Relaxed structures from a DFT study of WF6 adsorbed on hydroxylated α-Al2O3(0001), with 5.1 terminal OH and 5.1 bridging OH per nm²

They can include metastable forms and reference structures, such as a clean host or a free molecule. Learned potentials proposed many of the starting structures, and made any amorphous part.

A slab (Al56F6H28O98W), relaxed in r2SCAN+rVV10 with the first 56 atoms held:
189
Lattice="12.5758 0 0 -6.2879 10.891 0 0 0 33" pbc="T T F"
H 12.078 0.426 5.001
H 7.579 1.984 5.002
H 3.086 3.545 5.004
H -1.402 5.098 5.001
H 6.686 6.653 5.001
H 2.189 8.203 5
H -2.3 9.76 5
O 7.993 1.371 5.608
O 3.509 2.935 5.607
O -0.982 4.489 5.608
O 7.103 6.043 5.608
O 2.608 7.595 5.608
O -1.886 9.149 5.608
O 6.199 10.703 5.608
H 1.772 1.181 7.071
H 9.855 2.739 7.071
H 5.361 4.297 7.069
H 0.868 5.855 7.068
H -3.622 7.409 7.069
H 4.464 8.963 7.069
H -0.028 10.52 7.068
Al 7.934 1.521 7.303
Al 3.443 3.078 7.303
Al -1.048 4.633 7.303
Al 7.036 6.189 7.303
Al 2.545 7.744 7.303
Al -1.947 9.3 7.302
Al 6.138 10.855 7.303
O 1.209 1.086 7.858
O 9.293 2.642 7.858
O 4.803 4.198 7.859
O 0.311 5.755 7.858
O -4.18 7.31 7.858
O 3.904 8.866 7.857
O -0.588 10.422 7.856
O 10.981 0.625 8.012
O 3.784 1.529 8.037
O 6.489 2.181 8.012
O -0.707 3.085 8.038
O 1.997 3.737 8.011
O 7.378 4.64 8.038
O -2.493 5.293 8.012
O 2.887 6.196 8.038
O 5.591 6.848 8.012
O -1.605 7.752 8.038
O 1.1 8.405 8.012
O 6.479 9.307 8.038
O -3.392 9.96 8.012
O 1.988 10.864 8.038
Al 5.336 1.127 8.858
Al 0.845 2.683 8.858
Al 8.929 4.239 8.858
Al 4.438 5.795 8.858
Al -0.054 7.351 8.858
Al -4.545 8.906 8.858
Al 3.539 10.462 8.858
Al 2.731 0.519 9.2
Al 10.817 2.077 9.204
Al 6.326 3.633 9.201
Al 1.832 5.19 9.202
Al -2.655 6.742 9.203
Al 5.426 8.301 9.203
Al 0.936 9.856 9.204
O 4.306 0.077 10.093
O 6.748 0.549 10.131
O 9.604 0.963 10.147
O -0.189 1.636 10.097
O 2.254 2.104 10.123
O 5.118 2.52 10.135
O 7.897 3.192 10.099
O 10.34 3.659 10.132
O 0.624 4.077 10.141
O 3.405 4.75 10.093
O 5.847 5.218 10.125
O 8.711 5.631 10.14
O -1.082 6.301 10.101
O 1.357 6.772 10.133
O 4.216 7.189 10.142
O 6.999 7.857 10.098
O -3.136 8.324 10.124
O -0.272 8.744 10.139
O 2.506 9.418 10.104
O 4.947 9.884 10.13
O -4.766 10.297 10.136
Al 3.578 3.119 10.938
Al -1.812 9.336 10.946
Al 12.56 0.004 10.954
Al 8.068 1.565 10.962
Al -0.911 4.671 10.963
Al 7.17 6.226 10.953
Al 2.679 7.786 10.961
Al 5.407 1.029 11.457
Al 0.915 2.586 11.463
Al 9.002 4.144 11.463
Al 4.504 5.704 11.459
Al 0.022 7.25 11.468
Al -4.479 8.806 11.457
Al 3.604 10.37 11.468
O 8.351 0.073 12.301
O 11.218 0.491 12.292
O 1.084 0.945 12.299
O 3.865 1.625 12.257
O 6.727 2.043 12.293
O 9.168 2.513 12.325
O -0.617 3.184 12.283
O 2.236 3.604 12.281
O 4.68 4.069 12.299
O 7.46 4.741 12.272
O -2.248 5.153 12.292
O 0.196 5.62 12.337
O 2.971 6.299 12.284
O 5.83 6.712 12.289
O 8.274 7.177 12.318
O -1.521 7.845 12.271
O 1.34 8.271 12.294
O 3.78 8.739 12.325
O 6.56 9.405 12.274
O -3.151 9.815 12.272
O -0.707 10.296 12.32
Al 2.652 0.505 13.192
Al 10.745 2.074 13.216
Al 6.245 3.635 13.201
Al 1.771 5.184 13.246
Al -2.728 6.732 13.216
Al 5.354 8.297 13.22
Al 0.856 9.855 13.237
Al 3.631 3.021 13.518
Al -1.745 9.238 13.539
Al 8.133 1.471 13.573
Al -0.825 4.571 13.572
Al 7.244 6.134 13.552
Al 2.748 7.696 13.561
Al -6.229 10.805 13.556
O 9.694 1.065 14.387
O 2.472 1.951 14.359
O 5.183 2.633 14.355
O -1.989 3.52 14.406
O 0.722 4.165 14.418
O 6.09 5.083 14.403
O 8.794 5.724 14.379
O 1.595 6.647 14.419
O 4.301 7.287 14.39
O -2.892 8.184 14.398
O -0.2 8.846 14.372
O 5.192 9.751 14.408
O -4.677 10.382 14.367
O 6.962 0.441 14.458
O 3.284 4.617 14.525
O -2.125 10.829 14.525
O -0.264 1.499 14.572
O 7.774 3.073 14.562
O -1.198 6.168 14.581
O 6.876 7.727 14.56
O 2.377 9.295 14.574
Al 5.475 1.088 15.098
Al 9.145 4.181 15.12
Al 4.636 5.729 15.106
Al 0.15 7.311 15.129
Al -4.335 8.841 15.113
Al 3.75 10.409 15.127
Al 1.093 2.643 15.2
H 11.71 1.415 15.329
H 7.2 3 15.34
H 6.313 7.636 15.346
H -2.69 10.739 15.31
H 2.807 4.445 15.36
H -1.765 6.073 15.365
H 1.844 9.175 15.379
O 5.017 1.356 16.737
H 3.19 2.54 16.747
F 0.066 2.732 16.724
O 2.324 2.994 16.664
O 9.091 4.324 16.815
O 4.508 5.764 16.804
O 0.091 7.551 16.811
O -4.393 8.995 16.805
O 3.68 10.555 16.818
H 9.545 3.734 17.417
H 5.029 5.229 17.402
H 0.468 6.939 17.442
H -3.973 8.397 17.421
H 4.113 9.974 17.442
H 5.22 0.815 17.5
F 1.011 4.871 17.608
W 1.285 3.211 18.394
F 1.21 1.376 18.535
F 3.045 2.94 18.934
F -0.456 3.103 19.012
F 1.406 4.176 19.96

A slab (Al56F6H28O98W), relaxed in r2SCAN+rVV10 with the first 56 atoms held:
189
Lattice="12.5758 0 0 -6.2879 10.891 0 0 0 33" pbc="T T F"
H 12.078 0.426 5.001
H 7.579 1.984 5.002
H 3.086 3.545 5.004
H -1.402 5.098 5.001
H 6.686 6.653 5.001
H 2.189 8.203 5
H -2.3 9.76 5
O 7.993 1.371 5.608
O 3.509 2.935 5.607
O -0.982 4.489 5.608
O 7.103 6.043 5.608
O 2.608 7.595 5.608
O -1.886 9.149 5.608
O 6.199 10.703 5.608
H 1.772 1.181 7.071
H 9.855 2.739 7.071
H 5.361 4.297 7.069
H 0.868 5.855 7.068
H -3.622 7.409 7.069
H 4.464 8.963 7.069
H -0.028 10.52 7.068
Al 7.934 1.521 7.303
Al 3.443 3.078 7.303
Al -1.048 4.633 7.303
Al 7.036 6.189 7.303
Al 2.545 7.744 7.303
Al -1.947 9.3 7.302
Al 6.138 10.855 7.303
O 1.209 1.086 7.858
O 9.293 2.642 7.858
O 4.803 4.198 7.859
O 0.311 5.755 7.858
O -4.18 7.31 7.858
O 3.904 8.866 7.857
O -0.588 10.422 7.856
O 10.981 0.625 8.012
O 3.784 1.529 8.037
O 6.489 2.181 8.012
O -0.707 3.085 8.038
O 1.997 3.737 8.011
O 7.378 4.64 8.038
O -2.493 5.293 8.012
O 2.887 6.196 8.038
O 5.591 6.848 8.012
O -1.605 7.752 8.038
O 1.1 8.405 8.012
O 6.479 9.307 8.038
O -3.392 9.96 8.012
O 1.988 10.864 8.038
Al 5.336 1.127 8.858
Al 0.845 2.683 8.858
Al 8.929 4.239 8.858
Al 4.438 5.795 8.858
Al -0.054 7.351 8.858
Al -4.545 8.906 8.858
Al 3.539 10.462 8.858
Al 2.731 0.52 9.204
Al 10.818 2.077 9.202
Al 6.323 3.635 9.199
Al 1.834 5.188 9.202
Al -2.658 6.744 9.203
Al 5.429 8.299 9.206
Al 0.935 9.854 9.201
O 4.304 0.077 10.096
O 6.746 0.545 10.123
O 9.609 0.959 10.138
O -0.188 1.632 10.1
O 2.254 2.104 10.129
O 5.114 2.52 10.136
O 7.895 3.194 10.089
O 10.339 3.662 10.123
O 0.625 4.076 10.135
O 3.406 4.748 10.098
O 5.846 5.217 10.127
O 8.709 5.634 10.138
O -1.085 6.306 10.096
O 1.356 6.775 10.129
O 4.217 7.192 10.143
O 7 7.859 10.105
O -3.136 8.326 10.131
O -0.274 8.743 10.144
O 2.51 9.413 10.101
O 4.951 9.883 10.136
O -4.765 10.298 10.144
Al 8.067 1.566 10.937
Al -0.912 4.675 10.949
Al 12.565 0.003 10.963
Al 3.579 3.118 10.956
Al 7.172 6.224 10.96
Al 2.679 7.78 10.957
Al -1.816 9.337 10.957
Al 5.399 1.034 11.453
Al 0.918 2.589 11.462
Al 8.999 4.149 11.46
Al 4.509 5.697 11.464
Al 0.012 7.254 11.465
Al -4.475 8.802 11.473
Al 3.609 10.364 11.458
O 8.36 0.064 12.282
O 11.216 0.486 12.307
O 1.083 0.957 12.327
O 3.866 1.628 12.269
O 6.725 2.037 12.269
O 9.168 2.499 12.28
O -0.626 3.184 12.258
O 2.241 3.604 12.287
O 4.683 4.067 12.319
O 7.46 4.745 12.265
O -2.258 5.159 12.287
O 0.191 5.62 12.303
O 2.97 6.297 12.276
O 5.831 6.712 12.286
O 8.28 7.175 12.339
O -1.521 7.849 12.289
O 1.344 8.274 12.295
O 3.783 8.748 12.345
O 6.56 9.409 12.294
O -3.154 9.82 12.291
O -0.717 10.295 12.314
Al 2.664 0.514 13.221
Al 10.731 2.089 13.183
Al 6.263 3.627 13.22
Al 1.753 5.182 13.22
Al 5.364 8.281 13.228
Al 0.843 9.861 13.194
Al -2.725 6.725 13.266
Al 8.122 1.488 13.525
Al -0.851 4.573 13.542
Al 3.656 3.023 13.556
Al 7.247 6.121 13.561
Al 2.748 7.682 13.559
Al -1.745 9.24 13.559
Al -6.227 10.816 13.574
O 6.999 0.416 14.409
O 9.674 1.081 14.374
O 2.5 1.964 14.392
O 5.206 2.607 14.373
O 10.547 3.508 14.358
O 0.697 4.168 14.363
O 6.076 5.08 14.399
O 8.772 5.713 14.424
O 1.591 6.636 14.4
O 4.296 7.284 14.379
O -2.894 8.198 14.427
O -0.176 8.847 14.376
O 5.2 9.752 14.445
O -4.682 10.395 14.391
O 7.777 3.088 14.465
O -1.203 6.165 14.535
O -2.105 10.839 14.549
O -0.303 1.528 14.595
O 3.285 4.609 14.59
O 6.866 7.723 14.558
O 2.405 9.269 14.651
Al 3.733 10.423 15.018
Al 5.543 1.066 15.122
Al 1.075 2.642 15.124
Al 4.643 5.74 15.127
Al 0.137 7.285 15.111
Al -4.349 8.843 15.129
Al 9.175 4.194 15.211
H 11.657 1.558 15.347
H 7.253 2.971 15.273
H -2.648 10.745 15.349
H 2.734 4.485 15.383
H -1.645 5.93 15.382
H 6.347 7.591 15.37
H 1.748 9.198 15.362
F -2.269 4.872 16.508
F 8.408 3.653 16.73
O 5.396 1.17 16.808
O 1.162 2.892 16.8
O 4.657 5.972 16.812
O 0.089 7.471 16.797
O -4.503 8.948 16.819
O 3.801 10.805 16.796
H 10.231 0.946 17.038
O 10.543 2.298 17.251
H 1.614 2.329 17.427
H 5.043 5.369 17.446
H 0.249 6.778 17.438
H -4.088 8.354 17.445
H 5.803 0.618 17.472
H 4.23 10.252 17.459
W 10.008 3.617 18.291
F -0.987 4.574 18.498
F 9.049 5.184 18.686
F 8.527 2.708 18.966
F 10.643 2.98 19.904
